SnGe$_2$Te$_3$ (space group P3m1, trigonal)
functional: PET-MAD-S 1.6 (machine-learned potential)
bulk modulus B$_0$: 27 GPa

TiO$_2$ (space group P4$_2$/mnm, tetragonal), lattice fixed to that of SnO$_2$
functional: DFT (PBE)
minimum optical phonon frequency ω$_{min}$ at the Γ point (imaginary modes negative): -332.8 cm^-1
ε$_∞$ (isotropic average): 8.918
orientationally averaged refractive index in the long-wavelength limit: 2.986
expt.: unstrained TiO2 (phase not stated): refractive index = 2.71; unstrained TiO2 (rutile, P42/mnm): electronic permittivity = 7.3 (square of refractive index)

Cr$_6$GaAl (space group Pm$\bar{3}$, cubic)
functional: DFT (PBEsol)
mean density of states in a window of roughly ±0.2 eV centred on E$_F$: 0.659 states/eV per atom

PtAu (space group P$\bar{6}$m2, hexagonal), biaxially strained by +0.75% in the (0001) plane
functional: DFT (r2SCAN)
remark: doubtful
mean density of states in a window of roughly ±0.2 eV centred on E$_F$: 0.479 states/eV per atom

Pb3SSe2 (space group C2/m), +2.4% biaxial strain in the (001) plane
functional: SevenNet-0 (machine-learned potential)
cell volume per atom: 29.6 A^3/atom

Ge3Si7 (space group Cm)
functional: DFT (LDA)
direction-averaged hole mass m$_h$ (harmonic mean): 0.185 m_e
G$_H$: 60.60 GPa
VRH Young's modulus: 148.3 GPa
isotropic Poisson ratio (VRH): 0.224
hardness (Vickers, empirical estimate): 9.151 GPa

TiTaVSi$_6$ (space group P2, monoclinic)
functional: DFT (PBE)
enthalpy of formation: -0.52 eV/atom

GeSc$_2$Se$_2$Te$_2$ (space group C2, monoclinic), ordered C2 structure
functional: DFT (PBE)
calculated energy band gap: 0.25 eV

SbTaO$_4$ (space group Pmn2$_1$, orthorhombic)
functional: rSCAN
remark: doubtful: it includes the strain energy of another functional's geometry
enthalpy of formation: -2.25 eV/atom

B$_2$CS (space group P3m1, trigonal)
functional: DFT (LDA)
remark: doubtful: it relaxed to a cell whose proportions differ from the given one's by over 8%
elastic-constant Debye temperature T$_D$: 1191 K

K$_5$NBr$_2$ (space group P4/mmm, tetragonal), at 0.5 GPa
functional: PET-OMat-S (machine-learned potential)
cell volume per atom: 33.4 A^3/atom

Au2Pd2SnSb (space group Pmm2), on the lattice of Au2In2SnSb
functional: DFT (PBEsol)
mean density of states in a window of roughly ±0.4 eV centred on E$_F$: 0.519 states/eV per atom

L21 TiCo$_2$Mn
functional: SevenNet-0 (machine-learned potential)
elastic stiffness constant C$_{11}$: 162.8 GPa
elastic stiffness constant C$_{12}$: 127.1 GPa
elastic stiffness constant C$_{44}$: -29.25 GPa

Cu$_3$Te$_2$ (space group P4mm, tetragonal)
functional: rSCAN
remark: doubtful: it includes the strain energy of another functional's geometry
enthalpy of formation: -0.05 eV/atom

YH$_2$F (space group P4/mmm, tetragonal)
functional: DFT (PBEsol)
elastic stiffness constant C$_{33}$: 227.7 GPa
elastic stiffness constant C$_{44}$: 7.66 GPa

In$_3$Ga$_2$AlN$_6$ (space group P3m1, trigonal), +1.5% axial strain in the [11$\bar{2}$0] direction
functional: PET-OMat-S (machine-learned potential)
elastic strain energy: 1.832 meV atom⁻¹
uniaxial normal stress (compression negative): 2.828 GPa